First-principles data

[r²SCAN] tetragonal LaPtPdGa2 [P4/nmm, #129], (100) face, 8.6 Å slab: mean density of states in a window of roughly ±0.2 eV centred on EF = 0.639 states/eV per atom